First-principles data

Within HSE06-D3(BJ)//r2SCAN+rVV10, the reaction O-SiHCl2* + H2O2 → O-SiCl2(OH)* + H2O (oxidant's insertion; following O-H* + SiHCl3 → O-SiHCl2* + HCl; the grafted Si is bonded to one O of the surface) on SiO2(101) (α-cristobalite, 4.9 single silanols/nm²) (A_cell = 1.63 nm²) is found to have a theoretical gap of the thin slab with its surface states (before the step) of 7.79 eV, a highest occupied level of the slab (before the step, relative to vacuum) of -9.01 eV, a lowest unoccupied level of the slab (before the step, relative to vacuum) of -1.22 eV, a theoretical gap of the thin slab with its surface states (after the step, with any gaseous product gone) of 7.70 eV, a highest occupied level of the slab (after the step, with any gaseous product gone, relative to vacuum) of -9.22 eV and a lowest unoccupied level of the slab (after the step, with any gaseous product gone, relative to vacuum) of -1.52 eV.
An ordered monolayer of the alcohol C10H5F17O (R-OH → RO* + ½ H2, R = 1H,1H,2H,2H-perfluorodecyl) on bare Au(111) was studied in optB88-vdW on rev-vdW-DF2 geometries (remark: not checked against measurements; without the herringbone reconstruction; a small difference, which magnifies errors), where its reaction energy per added molecule (on going from 2.29 to 2.75 per nm², negative if favourable) equals -0.3 eV and its reaction energy per added molecule (on going from 2.75 to 3.43 per nm², negative if favourable) equals -0.6 eV.
Within B2GP-PLYP-D3(BJ)//ωB97X-D3(BJ), the gas-phase dissociative electron attachment e⁻ + YH(OiPr)2 → YH(OiPr)⁻ + OiPr (remark: not checked against measurements) is found to have a thermochemical threshold energy at 0 K of 4.29 eV.
the reaction Rh(MeCp)(chd)* + H* → Rh(chd)* + MeCpH* on Rh(100) (MeCpH: 1-methylcyclopentadiene, chd: 1,3-cyclohexadiene) was studied in optB88-vdW//rev-vdW-DF2 (remark: the same calculation in rev-vdW-DF2 missed its lab check; an adsorbed state has a lower form, perhaps behind a barrier; the path may rise further; only an estimate, as no saddle converged), where its activation barrier from the separately adsorbed reactants equals 0.23 eV.
The reaction Si-O + H2S → Si-SH + H-O of one molecule with one Si-O bond in OSG network (SiCOH) of composition Si22C22O33H66 with as many CH3 groups as silicon atoms (pre-reaction complex at one representative 1.62 Å Si–O bond, attacked Si coordinated by 3 O and 1 C, leaving O by 2 Si, Si–O–Si angle 148°) was studied in r2SCAN+rVV10 (remark: the glass is a bond-switching model), where its Bader charge of the attacked Si equals 3.16 e, its Bader charge of the leaving O equals -1.64 e, its Bader charge of the molecule's S equals 0.00 e and its Bader charge of the transferred H equals 0.02 e.
the gas-phase ligand exchange AlH(CH3CH(CH3)O)(CH3) + AlH3 → AlH2(CH3CH(CH3)O) + AlH2(CH3) was studied in ωB97X-D3(BJ), where its Al-C distance (reacting bond in the first reactant) equals 1.94 Å, its Al-C Mayer bond order (reacting bond in the first reactant) equals 1.09, its Hirshfeld charge on the Al in the first reactant equals 0.58 e, its Al-H distance (reacting bond in the second reactant) equals 1.59 Å, its Al-H Mayer bond order (reacting bond in the second reactant) equals 0.95 and its Hirshfeld charge on the Al in the second reactant equals 0.49 e.
Within B3LYP-D4/C-PCM with no outer waters, aqueous [Ce(C3H6NO3)(H2O)6]²⁺ (capped square antiprismatic, doublet, ligand bound by 1 alcohol OH, 1 amine N and 1 carboxyl O, protonated at coordinated alcohol O; ligand, in any protonation state: L-serinate) is found to have a bond length from Ce to the ligand's carboxyl O of 2.463 Å, a bond length from Ce to the ligand's alcohol OH of 2.627 Å, a bond length from Ce to the ligand's amine N of 2.664 Å, a shortest bond length from Ce to water of 2.588 Å and a longest bond length from Ce to water of 2.626 Å.
The hydrogen–titanium complex (H_i–Ti_Mg) in rock-salt magnesium oxide (charge 0, spin 1/2, about Cs symmetry, nucleus: Mg with 1 H at 1.84 Å and 6 O at 2.09 to 2.26 Å, 2.87 Å from the atom with the most spin, mean of 2 alike) was studied in HSE, where its quadrupole coupling eQVzz/h of ²⁵Mg equals -2.96 MHz, its field-gradient asymmetry η equals 0.58 and its net spin on the atom (in its Voronoi cell) equals 0.003 electrons.
Within r2SCAN ΔSCF, a Ga atom (neighbours O at 1.78, 1.80 and 1.81 Å; nearest metal Zn at 2.87 Å; 1.88 Å from the defect) at an O vacancy (charge +2; the missing O was bonded to 2 Ga and 1 Zn; nearest metals Ga at 1.9 Å, Zn at 2.2 Å, Zn at 3.3 Å, Zn at 3.5 Å and Zn at 3.5 Å) in amorphous Ga-Zn oxide (Ga:Zn = 1:5) (remark: not checked against measurements; a learned potential made the glass; includes a lasting rearrangement of the glass; without the cell's charged background, about 0.2 eV higher per unit of positive charge) is found to have a core-level Ga 2p binding-energy shift (relative to its element's mean in the defect-free film) of 0.74 eV.
Within r²SCAN, a Zn atom (bonded to 4 O; 2.32 Å from the defect) at an O vacancy holding two H (charge +2; as one H on metal and a hydroxyl; the missing O was bonded to 4 Zn; nearest metals Zn at 1.7 Å, Zn at 2.0 Å, Zn at 2.2 Å, Zn at 2.6 Å and In at 3.1 Å) in a-In-Zn-O (cation ratio In:Zn = 1:5) (remark: such values missed their lab check; a learned potential made the glass; includes a lasting rearrangement of the glass) is found to have a quadrupole coupling C_Q of ⁶⁷Zn of -14.4 MHz and a field-gradient asymmetry η of 0.86.
polar orthorhombic HfO2 (space group 29) with cation-site Y at 6.25% and compensating O vacancies on 1.56% of the O sublattice ((111) layer, +3% biaxial strain, one quasi-random Hf30Y2O63 structure, lowest polarization-inversion path found with no constraint on the path, 32 formula units) was studied in DFT-LDA (remark: not checked against measurements), where its switching barrier equals 18.8 meV per formula unit.
An O atom (bonded to 3 In and 1 Ga; 2.37 Å from the defect) at interstitial H (charge +1; as a hydroxyl; nearest metals In at 2.4 Å, In at 2.6 Å, Ga at 2.8 Å, In at 2.8 Å and In at 3.0 Å) in a-In-Ga-O (cation ratio In:Ga = 3:1) was studied in r²SCAN (remark: such values missed their lab check; a learned potential made the glass; includes a lasting rearrangement of the glass), where its quadrupole coupling C_Q of ¹⁷O equals 3.08 MHz and its field-gradient asymmetry η equals 0.48.
Nitrogen at an interstitial site in calcium fluoride (CaF2) in #225 (minimum-energy geometry along the jump path) was studied in r²SCAN (remark: a rival form or path lies close; the supercell may bias an open shell's anisotropy; not checked against measurements), where its lowest principal value of the elastic dipole (positive if it expands the crystal) (charge -1, Fermi level at the valence band top) equals 4.1 eV, its middle principal value of the elastic dipole (positive if it expands the crystal) (charge -1, Fermi level at the valence band top) equals 8.7 eV and its highest principal value of the elastic dipole (positive if it expands the crystal) (charge -1, Fermi level at the valence band top) equals 9.4 eV.
the reactant complex of the gas-phase oxidative addition Rh(MeCp) + CH3CH2I → Rh(C2H5)(MeCp)I (triplet spin state) was studied in PW6B95-D3(BJ)//ωB97X-D3(BJ) (remark: not checked against measurements), where its enthalpy at 298 K relative to the separated reactants equals -93.6 kJ/mol.
an interface-adjacent H interstitial in the HfO2/GaN(0001) heterostructure (1.0 Å inside the amorphous HfO2 from interface 1, where it meets the Ga face (0001) of GaN, charge +1 geometry bonded to 1 O, charge -1 geometry bonded to 2 Hf) was studied in TASK (remark: one site in one model; the H stays a proton, with its electrons on the stack's own atoms; not converged with the cell's size; the same calculation in HSE06 missed its lab check), where its effective correlation energy U (charge 0) equals -2.71 eV.
a shorted capacitor of wurtzite Al0.67Sc0.33N (0001) between Ti-ended TiN(111) electrodes (8 cation planes thick, ordered alloy with zigzag chains of the rarer cation, rock-salt TiN strained to fit the film, single domain, with 1/3 F added for each outermost cation at its top interface, polarized toward the top interface) was studied in RPBE on r2SCAN+rVV10 geometries (remark: not checked against measurements; the electrode is strained by up to 5.6%), where its out-of-plane electric field in the film (negative if it opposes the polarization) equals 3.6 MV/cm.